Relaxed structures from a DFT study of interstitial H near the interface of Si3N4 on the polar faces of Al0.25Ga0.75N

They can include metastable forms and reference structures, such as a clean host or a free molecule. Learned potentials proposed many of the starting structures, and made any amorphous part.

A periodic cell (Al40Ga110H43N292Si100, charge -1), relaxed in HSE06:
585
Lattice="11.0371 11.4701 0 -11.9201 11.4701 0 -0.3003 -0.2072 23.7841" pbc="T T T"
H -4.158 10.284 0.025
H 7.28 10.288 0.017
N -1.726 12.663 0.473
N 9.75 12.667 0.477
N -0.4 18.096 0.533
N -2.343 4.362 0.713
N -2.743 15.876 0.675
N -0.059 6.495 0.814
N 4.29 11.042 0.751
N -7.177 11.08 0.762
N -4.932 13.45 0.805
N 6.528 13.421 0.808
N -8.089 14.193 0.841
N 3.385 14.163 0.825
N 0.311 14.98 0.831
N -5.832 16.496 0.771
N 5.635 16.481 0.773
N 1.679 20.365 0.844
N -1.361 21.147 0.825
N 0.737 3.511 0.858
N -6.241 8.036 0.92
N 5.231 8.025 0.929
N -0.937 9.653 0.926
N -10.284 11.882 0.947
N -3.619 18.839 0.92
N 3.073 5.794 1.02
N -3.183 7.356 0.97
N 2.075 8.856 0.985
N -4.012 10.411 1.014
N 7.461 10.404 1.002
N 1.176 11.855 0.993
N 2.654 17.265 0.968
Ga -3.175 13.957 1.239
Al -2.223 10.95 1.336
Al 9.239 10.961 1.313
Ga 8.272 13.941 1.259
Ga -1.785 19.323 1.33
Al 0.403 1.672 1.351
Ga -5.379 11.739 1.418
Ga 6.063 11.71 1.415
Ga 2.909 12.325 1.429
Ga -8.559 12.368 1.43
Al -0.038 13.128 1.363
Ga 5.233 14.64 1.402
Ga -6.235 14.662 1.405
Ga -0.964 16.332 1.391
Ga -4.087 17.04 1.444
Ga 1.346 18.514 1.375
Al 0.394 21.657 1.418
Ga 2.559 4.088 1.491
Ga -0.575 4.782 1.512
Ga -3.659 5.555 1.47
Al 4.741 6.264 1.472
Ga 1.774 7.07 1.455
Ga -1.352 7.843 1.455
Ga 6.962 8.618 1.547
Ga -7.58 9.331 1.488
Ga 3.809 9.282 1.475
Al 0.858 10.128 1.466
Ga 2.138 15.546 1.454
Al 4.317 17.73 1.458
Ga -4.496 8.622 1.559
N 9.22 10.926 3.232
N 0.351 1.738 3.276
N -2.27 10.937 3.259
N -0.096 13.229 3.281
N -3.133 13.982 3.252
N 8.332 13.964 3.269
N -0.959 16.313 3.305
N -1.82 19.304 3.291
N 0.415 21.538 3.326
N 2.562 4.029 3.437
N -0.544 4.791 3.407
N -3.667 5.532 3.395
N 4.821 6.316 3.395
N -1.401 7.83 3.394
N -7.587 9.317 3.416
N 3.907 9.313 3.445
N 0.829 10.089 3.402
N -5.401 11.67 3.369
N 6.074 11.659 3.368
N -8.432 12.416 3.381
N 3.048 12.414 3.383
N -6.263 14.785 3.364
N 5.21 14.781 3.361
N 2.129 15.515 3.403
N -4.096 17.01 3.367
N 4.377 17.792 3.379
N 1.288 18.577 3.371
N 1.714 7.069 3.47
N -4.543 8.607 3.468
N 6.947 8.601 3.456
Al 3.034 5.809 3.945
Ga -10.238 11.907 3.915
Ga 1.235 11.912 3.919
Ga -1.83 12.708 3.947
Ga 9.648 12.698 3.942
Ga -4.925 13.477 3.925
Ga 6.539 13.461 3.927
Ga -2.72 15.75 3.947
Al 2.594 17.289 3.916
Ga -1.38 21.11 3.925
Ga 0.797 3.49 4.004
Ga -2.308 4.258 3.995
Ga -0.05 6.577 4.038
Ga -3.172 7.329 4.014
Al -6.273 8.073 4.018
Al 5.206 8.074 4.018
Al 2.13 8.844 3.973
Ga -0.947 9.65 3.969
Ga -4.035 10.43 3.978
Ga 7.443 10.423 3.964
Ga -7.138 11.137 4.032
Ga 4.333 11.12 4.032
Ga -8.019 14.213 3.996
Ga 3.453 14.208 3.985
Ga 0.356 14.985 3.964
Al -5.835 16.52 3.979
Al 5.633 16.513 3.983
Ga -0.479 18.072 3.989
Ga -3.593 18.805 3.975
Al 1.693 20.318 3.993
N 2.551 17.307 5.846
N -1.386 1.217 5.898
N -2.247 4.284 5.938
N 3.004 5.821 5.874
N -3.164 7.35 5.946
N -6.297 8.123 5.898
N 5.195 8.117 5.903
N -9.318 8.846 5.896
N 2.16 8.846 5.904
N -0.959 9.649 5.919
N -4.066 10.45 5.931
N 7.419 10.448 5.919
N -10.228 11.921 5.891
N 1.248 11.936 5.902
N -1.829 12.695 5.902
N -4.933 13.421 5.901
N 6.537 13.418 5.904
N -8.024 14.207 5.939
N 3.447 14.215 5.93
N 0.329 15.012 5.921
N -2.669 15.765 5.9
N -5.809 16.502 5.865
N 5.653 16.504 5.869
N -0.476 18.024 5.94
N -3.584 18.823 5.913
N -1.387 21.114 5.878
N 0.772 3.525 5.953
N -0.048 6.542 5.987
N -7.114 11.122 5.985
N 4.364 11.126 5.991
Ga 2.57 4.037 6.533
Al -0.506 4.785 6.54
Ga -3.622 5.547 6.514
Ga 4.775 6.31 6.517
Al 1.719 7.087 6.48
Ga -1.377 7.867 6.545
Ga -4.516 8.642 6.514
Ga 6.973 8.636 6.499
Al -7.59 9.36 6.524
Al 3.888 9.356 6.511
Ga -10.651 10.138 6.544
Ga 0.831 10.141 6.537
Ga 9.206 10.907 6.538
Al -5.378 11.679 6.533
Al 6.099 11.673 6.528
Ga -3.162 13.965 6.513
Ga 8.309 13.951 6.52
Ga -6.251 14.72 6.533
Ga 5.218 14.718 6.532
Ga 2.123 15.515 6.518
Al -0.94 16.267 6.521
Ga -4.046 17.022 6.495
Ga 4.323 17.784 6.516
Al 1.277 18.558 6.486
Ga -1.809 19.337 6.529
Ga 0.381 1.721 6.565
Ga -2.278 10.916 6.553
Ga -8.47 12.424 6.565
Ga 3.007 12.428 6.56
Ga -0.06 13.205 6.557
N -0.492 4.778 8.434
N -3.661 5.548 8.446
N 1.726 7.089 8.377
N 6.949 8.622 8.445
N -7.561 9.327 8.415
N 3.925 9.325 8.406
N -5.389 11.685 8.439
N 6.095 11.682 8.434
N -0.93 16.259 8.418
N -4.092 17.02 8.433
N 1.283 18.562 8.378
N 0.416 1.688 8.534
N -2.725 2.491 8.461
N 2.612 3.998 8.492
N -6.657 6.313 8.477
N 4.83 6.309 8.477
N -1.382 7.907 8.487
N -4.542 8.628 8.458
N -10.634 10.185 8.518
N 0.844 10.191 8.517
N -2.277 10.918 8.504
N 9.212 10.908 8.491
N -8.499 12.463 8.527
N 2.98 12.47 8.525
N -0.03 13.172 8.53
N -3.166 13.972 8.456
N -6.288 14.749 8.493
N 5.186 14.75 8.492
N 2.167 15.476 8.481
N -1.813 19.377 8.471
Ga -2.287 4.303 9.027
Ga -0.04 6.599 9.012
Ga -3.174 7.357 9.014
Al -6.262 8.087 9.03
Al 5.225 8.085 9.016
Ga -2.722 15.779 9.027
Al -5.813 16.499 9.049
Ga -0.48 18.07 9.022
Ga -3.605 18.826 9.01
Ga -1.393 1.228 9.106
Ga 0.843 3.506 9.128
Al -5.38 5.029 9.053
Ga 3.022 5.811 9.079
Ga -9.327 8.853 9.108
Ga 2.153 8.854 9.088
Ga -4.058 10.409 9.089
Ga 7.427 10.404 9.076
Ga -7.17 11.13 9.067
Ga 4.308 11.129 9.05
Ga -1.836 12.707 9.109
Ga -4.94 13.466 9.093
Ga 6.534 13.464 9.088
Al -8.02 14.22 9.1
Al 3.452 14.225 9.099
Ga 0.4 14.985 9.127
Ga 2.577 17.282 9.088
Ga -0.922 9.695 9.178
Al -10.203 11.916 9.168
Al 1.273 11.923 9.157
Ga -1.361 21.159 9.185
N -2.287 4.313 10.948
N -5.355 5.001 10.947
N -0.02 6.642 10.936
N -3.146 7.38 10.92
N -6.272 8.085 10.917
N 5.219 8.083 10.903
N -5.79 16.468 10.943
N -0.456 18.112 10.946
N -3.572 18.849 10.918
N -1.409 1.294 11.047
N 2.967 5.841 11.026
N 7.435 10.411 11.039
N -7.213 11.045 11.009
N 4.267 11.048 10.992
N -8.012 14.228 10.998
N 3.459 14.237 10.999
N -2.723 15.785 10.952
N 2.522 17.313 11.036
N 0.822 3.491 11.124
N -9.301 8.806 11.077
N 2.182 8.807 11.054
N -4.052 10.413 11.054
N -10.231 11.918 11.09
N 1.244 11.928 11.079
N -1.854 12.769 11.053
N -4.88 13.449 11.065
N 6.596 13.452 11.058
N 0.379 14.971 11.125
N -0.924 9.76 11.195
N -1.36 21.224 11.205
Ga -0.51 4.863 11.504
Ga 4.783 6.273 11.544
Ga -0.951 16.337 11.524
Al 0.354 1.706 11.641
Al -2.691 2.579 11.567
Ga -3.62 5.619 11.577
Ga -6.698 6.273 11.558
Al 1.67 7.076 11.648
Ga -1.387 7.904 11.574
Ga -4.5 8.596 11.562
Ga 6.988 8.596 11.55
Al -7.554 9.264 11.601
Al 3.93 9.265 11.574
Ga -5.457 11.64 11.6
Ga 6.025 11.637 11.574
Al -0.088 13.182 11.639
Al -3.134 14.052 11.578
Ga -6.249 14.698 11.625
Ga 5.226 14.7 11.622
Ga -4.058 17.091 11.577
Ga -1.819 19.369 11.596
Ga -2.348 11.03 11.747
Ga 9.136 11.027 11.745
Ga -8.444 12.435 11.706
Ga 3.034 12.435 11.693
Al 1.229 18.543 11.675
Ga 2.61 4.056 11.761
Ga 0.943 10.119 11.833
Ga 2.163 15.53 11.778
Ga -10.536 10.116 11.865
H 0.238 1.498 13.22
H -0.21 12.992 13.218
H -8.215 12.593 13.289
H 3.275 12.595 13.274
N -2.52 2.95 13.37
N -0.679 5.204 13.425
N 5.011 6.114 13.444
N -4.505 8.28 13.448
N 6.988 8.285 13.438
N -5.83 11.505 13.435
N 5.669 11.505 13.408
N -2.983 14.428 13.384
N -1.123 16.679 13.45
N -3.399 5.77 13.492
N -6.468 6.111 13.454
N 1.388 7.179 13.515
N -1.501 7.826 13.463
N 4.066 8.703 13.521
N -3.841 17.247 13.491
N 0.953 18.632 13.549
N -1.924 19.289 13.489
N 2.97 4.268 13.63
N -7.422 8.693 13.555
N -6.34 14.615 13.728
N 5.136 14.62 13.725
N 2.508 15.764 13.654
N -9.903 9.838 13.817
N 1.573 9.861 13.764
N -2.906 11.491 13.807
N 8.602 11.484 13.786
H -0.012 4.546 13.854
Si -2.317 4.571 13.915
H -7.215 9.627 13.943
H 4.274 9.635 13.91
H -5.367 14.862 13.938
H 6.105 14.881 13.934
Si -2.766 16.047 13.927
H -0.459 16.014 13.875
Si -3.087 7.416 13.995
Si -5.991 7.62 14.043
Si 5.497 7.624 14.023
Si -3.519 18.888 14
Si -0.225 6.853 14.061
Si -0.654 18.318 14.113
Si -7.358 16.128 14.201
Si 4.109 16.131 14.213
H 0.444 2.65 14.279
Si 2.385 8.375 14.266
H 9.334 10.99 14.344
H 0.013 14.144 14.303
Si 1.944 19.824 14.317
H -2.162 11.002 14.358
Si 5.189 12.839 14.435
Si -4.524 11.209 14.493
Si 6.978 11.207 14.457
Si -6.315 12.835 14.465
Si -3.08 13.21 14.567
Si 8.418 13.204 14.552
N 0.559 3.391 14.981
Si 0.887 10.653 15.043
N 0.115 14.885 15.005
Si 2.187 3.894 15.085
Si -10.567 10.616 15.114
N 6.84 12.869 15.128
Si 1.735 15.396 15.122
N -4.658 12.874 15.156
N 1.085 12.321 15.338
N -10.382 12.287 15.385
N -0.808 10.684 15.498
N -1.232 22.13 15.535
N -2.267 4.313 15.581
N -2.712 15.808 15.596
N 5.712 7.665 15.734
N -3.012 7.866 15.702
N 4.242 11.984 15.745
N -8.535 14.222 15.695
N 2.933 14.24 15.699
N -3.442 19.332 15.707
N -1.368 1.837 15.757
N -0.414 6.775 15.792
N -5.787 7.669 15.753
N -4.887 10.193 15.791
N 6.633 10.201 15.761
N -7.259 11.957 15.789
N -1.818 13.332 15.763
N 2.831 8.097 15.949
N -7.21 16.322 15.934
N 4.265 16.326 15.943
N -0.819 18.273 15.866
Si -0.855 3.455 16.01
N -8.664 8.063 16.009
Si -1.3 14.951 16.023
Si -0.085 0.817 16.137
Si -0.532 12.305 16.119
Si 2.588 12.677 16.116
H -2.433 5.101 16.19
N 1.962 5.263 16.172
Si -8.896 12.674 16.164
H -2.873 16.602 16.199
Si -4.438 8.602 16.29
Si 7.054 8.61 16.274
N 1.512 16.741 16.254
Si -1.657 7.586 16.717
Si 4.388 7.957 16.706
N 1.297 10.078 16.654
Si 5.324 10.915 16.735
Si -2.104 19.067 16.749
Si -7.099 7.944 16.75
N -10.181 10.042 16.754
Si -6.203 10.88 16.785
Si -7.388 14.838 16.84
Si 4.1 14.834 16.833
Si 0.489 5.734 16.889
H -5.508 13.554 16.926
H 5.995 13.564 16.909
Si 3.431 5.418 17.017
Si 0.058 17.237 17.008
Si -0.345 10.216 17.111
Si 3.005 16.881 17.057
Si -0.795 21.684 17.155
Si 2.573 9.28 17.31
N 4.298 9.625 17.28
N -0.389 4.222 17.438
N -7.228 9.588 17.386
Si -8.961 9.176 17.454
N -0.844 15.7 17.466
N -6.233 13.856 17.582
N 5.264 13.856 17.562
H -4.611 6.067 17.709
H -5.091 17.535 17.697
N -1.141 8.917 17.759
N -0.572 11.793 17.836
N 2.156 12.844 17.762
N -9.363 12.896 17.798
N -1.61 20.4 17.793
N -0.133 0.332 17.86
N -2.027 6.459 17.941
N 4.014 6.741 17.923
N -2.502 17.916 17.944
N 3.488 4.048 18.041
N -4.386 8.785 18.004
N 7.11 8.798 17.987
N -5.068 11.612 18.034
N 6.437 11.625 18.009
N 3.618 18.189 17.954
N 3.065 15.491 18.057
N 0.651 6.752 18.245
H 1.599 12.11 18.17
H -9.916 12.159 18.207
N 0.177 18.234 18.441
H -3.147 13.618 18.512
H -2.702 2.211 18.586
Si -3.49 6.024 18.666
Si -4.098 10.378 18.726
Si 7.393 10.392 18.717
Si -3.97 17.472 18.652
Si 2.251 14.208 18.79
Si -9.261 14.27 18.814
Si -1.358 3.945 18.914
Si -1.839 15.368 18.909
N -1.771 2.259 18.988
N 2.214 8.955 18.991
Si -6.012 12.774 19.007
Si 5.48 12.775 18.99
N -2.245 13.684 18.975
N -3.076 4.462 19.227
Si -0.808 6.581 19.181
N -9.367 8.871 19.19
N -3.546 15.908 19.201
Si -1.335 17.999 19.23
Si -1.09 0.716 19.284
N -2.478 10.665 19.334
Si -1.533 12.152 19.268
Si 1.757 7.328 19.404
N 8.998 10.703 19.353
Si 6.538 8.149 19.548
Si -1.333 9.292 19.467
Si -1.799 20.79 19.494
Si -4.958 8.146 19.576
Si 4.307 6.297 19.654
Si 3.848 17.764 19.675
N -6.947 11.439 19.803
N 4.57 11.423 19.777
N 0.885 14.51 19.825
Si 1.174 18.754 19.794
N 1.314 3.128 19.876
N -0.484 5.071 19.913
N -0.968 16.461 19.93
N -8.099 13.805 19.968
N 3.409 13.764 19.953
N -6.475 16.395 20.013
N 4.998 16.392 20.029
N 2.595 5.934 20.083
N -3.932 6.903 20.1
N -6.566 7.941 20.123
N 4.929 7.942 20.072
N 2.135 17.349 20.129
N -4.399 18.349 20.093
N -1.489 7.771 20.204
N -4.838 9.783 20.162
N 6.668 9.776 20.153
N -5.515 13.971 20.227
N 5.982 13.974 20.204
N -2.003 19.263 20.172
Si -4.351 4.073 20.297
N 0.035 9.892 20.344
Si 1.764 10.06 20.319
N 1.72 11.799 20.32
Si -4.799 15.536 20.296
Si -9.757 10.105 20.424
N -9.788 11.842 20.374
N -0.459 21.39 20.445
Si 1.141 4.79 20.539
H 0.86 7.549 20.535
Si 0.704 16.136 20.47
Si -6.688 9.771 20.645
Si 4.808 9.758 20.616
Si -8.15 12.245 20.65
Si 3.352 12.197 20.633
Si 4.473 14.844 20.604
Si -7.014 14.864 20.613
Si 1.132 1.672 20.927
H -0.311 10.678 20.905
Si 0.706 13.062 20.894
N -0.474 0.97 21.012
N -0.911 12.397 20.989
H -0.817 22.206 20.958
Si -2.749 7.394 21.34
Si -3.212 18.859 21.32
N 3.163 9.887 21.43
N 0.266 18.84 21.406
H -0.278 19.7 21.363
N -8.335 9.922 21.509
H -0.05 8.413 21.712
Si -4.21 10.111 21.763
Si 7.27 10.107 21.763
N -4.152 4.302 22.045
N -3.539 11.764 21.999
N 7.942 11.762 22.018
N -4.564 15.802 22.034
N -3.281 8.764 22.16
N 8.212 8.757 22.168
N 5.533 10.149 22.228
N -5.946 10.182 22.244
N 0.342 16.295 22.183
N -2.365 17.503 22.208
N 0.703 4.992 22.253
N -2.016 6.023 22.302
H -4.345 12.325 22.293
H 7.135 12.304 22.344
N -7.862 12.444 22.331
N 3.625 12.388 22.315
N -7.405 15.142 22.266
N 4.065 15.097 22.259
Si -1.658 1.276 22.389
N 1.67 2.395 22.406
N -1.368 3.063 22.396
H -6.032 6.123 22.405
H 5.49 6.153 22.397
Si -2.096 12.718 22.375
N 1.231 13.755 22.388
N -1.803 14.501 22.377
Si -0.6 17.706 22.494
N 0.101 7.904 22.566
Si -2.557 4.389 22.726
Si -2.953 15.875 22.689
Si -0.357 6.312 22.831
Si 4.034 10.793 22.786
Si -7.426 10.857 22.798
Si -6.146 16.233 22.804
Si 5.31 16.204 22.803
Si 0.361 3.445 22.918
Si -8.499 13.92 22.905
Si 2.984 13.859 22.889
Si -0.065 14.81 22.892
H 0.892 8.257 23.116
H 1.445 20.144 23.608
H -1.712 20.923 23.587
H -3.49 7.289 23.742
H -6.502 7.875 23.685
H 4.946 7.859 23.694
H -1.181 9.326 23.695
H -3.978 18.791 23.695
